First-principles data

N on O's site near the interface of amorphous HfO2 on amorphous In3GaZn2O8, 2.6 Å into the amorphous In3GaZn2O8 from interface 1 by HSE06 (remark: one site in one model; a metastable level; the glass itself may hold the carrier; this method missed its lab check) -> (0/-1) charge transition level above the VBM of amorphous In3GaZn2O8 1.28 eV